DFT results

Compound; Symmetry; Method; Total magnetic moment per atom [μ_B/atom]
triclinic BaTaO2(OH)3; P1, No. 1; r2SCAN+rVV10; 0.0